Simulation summary

Calculations on Bi2Se (space group P-3m1) with r²SCAN+D4 yield a shear modulus μ of 18 GPa and a tensile modulus of 46 GPa.
Calculations on KGaTi2O6 (space group Cmcm) with r²SCAN+rVV10 yield a shear modulus μ of 32 GPa and a tensile modulus of 86 GPa.
Calculations on ordered LaGa0.5Al1.5 (space group P-6m2) with DFT (r2SCAN) yield a shear modulus μ of 51 GPa and a tensile modulus of 122 GPa.
With DFT (r2SCAN), we obtain for Sr3Ca3CuNi4O15 (space group P1) a shear modulus μ of 52 GPa and a tensile modulus of 136 GPa.
Calculations on β-MoGe2 (space group I4/mmm) with DFT (r2SCAN) yield a shear modulus μ of 152 GPa and a tensile modulus of 354 GPa.
Calculations on ZrTaN (space group P4/nmm) with DFT (r2SCAN) yield a shear modulus μ of 111 GPa and a tensile modulus of 285 GPa.
Calculations on Fr5SbTe4 (space group P1) with r²SCAN+D4 yield a shear modulus μ of 3 GPa and a tensile modulus of 7 GPa.
With DFT (r2SCAN), we obtain for MoCoGe (space group F-43m) a shear modulus μ of 79 GPa and a tensile modulus of 210 GPa.
With DFT (r2SCAN), we obtain for Hf3SiC2 (space group P63/mmc) a shear modulus μ of 136 GPa and a tensile modulus of 329 GPa.
With DFT (r2SCAN), we obtain for Ca11CdO12 (space group P4/mmm) a shear modulus μ of 80 GPa and a tensile modulus of 195 GPa.
Calculations on CdBeS2 (space group Pna21) with r²SCAN+rVV10 yield a shear modulus μ of 34 GPa and a tensile modulus of 89 GPa.
Calculations on BaPdSi (space group P-6m2) with r²SCAN+rVV10 yield a shear modulus μ of 16 GPa and a tensile modulus of 44 GPa.
With DFT (r2SCAN), we obtain for SrAcAlTiO6 (space group P42/mmc) a shear modulus μ of 123 GPa and a tensile modulus of 305 GPa.
With r²SCAN+rVV10, we obtain for GdIn7Se20 (space group P1) a shear modulus μ of 7 GPa and a tensile modulus of 20 GPa.
With DFT (r2SCAN), we obtain for NiTi2S4 (space group P2/m) a shear modulus μ of 57 GPa and a tensile modulus of 139 GPa.
With DFT (PBEsol), we obtain for BiPd2RhTe2 (space group Pnma) a shear modulus μ of 29 GPa and a tensile modulus of 80 GPa.
With DFT (r2SCAN), we obtain for BaSr2(O2)3 (space group C2/m) a shear modulus μ of 42 GPa and a tensile modulus of 107 GPa.
With r²SCAN+U, we obtain for MnTiO4 (space group Cmmm) a shear modulus μ of 124 GPa and a tensile modulus of 318 GPa.
Calculations on Ca9Sb2(BO3)3As (space group P63/mcm) with DFT (r2SCAN) yield a shear modulus μ of 46 GPa and a tensile modulus of 113 GPa.
Calculations on K2La5In2Te6 (space group P63mc) with r²SCAN+rVV10 yield a shear modulus μ of 22 GPa and a tensile modulus of 56 GPa.
With r²SCAN+rVV10, we obtain for CsNi10Sn2Te4 (space group P4/mmm) a shear modulus μ of 22 GPa and a tensile modulus of 55 GPa.
Calculations on MnP2O7 (space group P-1) with r²SCAN+U yield a shear modulus μ of 50 GPa and a tensile modulus of 125 GPa.
Calculations on LiMgHf2B5 (space group R-3m) with DFT (r2SCAN) yield a shear modulus μ of 81 GPa and a tensile modulus of 189 GPa.
With DFT (PBEsol), we obtain for Sc15VRu8OsPt7 (space group R3m) a shear modulus μ of 68 GPa and a tensile modulus of 180 GPa.
Calculations on Zr3GaN (space group Cmcm) with DFT (r2SCAN) yield a shear modulus μ of 97 GPa and a tensile modulus of 241 GPa.
Calculations on Mn2AlC (space group P63/mmc) with DFT (r2SCAN) yield a shear modulus μ of 111 GPa and a tensile modulus of 271 GPa.
With DFT (PBEsol), we obtain for AgTaO3 (space group R-3c) a shear modulus μ of 73 GPa and a tensile modulus of 195 GPa.
As measured, CuAu (fcc, Fm-3m) has a Young's modulus of 102.97 GPa (polycrystal). Calculations on CuAu (space group I41/amd) with DFT (r2SCAN) yield a shear modulus μ of 23 GPa and a tensile modulus of 66 GPa.
With DFT (r2SCAN), we obtain for TlBaBiTeO6 (space group F-43m) a shear modulus μ of 57 GPa and a tensile modulus of 149 GPa.
With r²SCAN+U, we obtain for Ba4CaLaFe6O16 (space group Pmmm) a shear modulus μ of 73 GPa and a tensile modulus of 187 GPa.
With DFT (r2SCAN), we obtain for Ta3VP4 (space group P63/mmc) a shear modulus μ of 128 GPa and a tensile modulus of 311 GPa.
Calculations on TlInS2-II (space group R-3m) with r²SCAN+rVV10 yield a shear modulus μ of 27 GPa and a tensile modulus of 70 GPa.